Computed values

With r²SCAN, we obtain for CaMgSn$_{6}$ [No. 123] a hyperbolic window width of 0.00 eV and a mean ε2 over 800–2500 nm (interband only, no Drude term) of 105.